{"formula": "Mo14WZr", "sg": "Cmmm, orthorhombic", "xc": "r2SCAN", "states at Fermi level with spin-orbit coupling [per eV per atom]": 0.48}
{"formula": "As2Rh9Sn3Y3", "sg": "P-62m, hexagonal", "xc": "r2SCAN", "nearest neighbours (Rh–As) [Å]": 2.47, "nearest neighbours (Rh–Sn) [Å]": 2.73, "nearest neighbours (Y–Rh) [Å]": 2.88}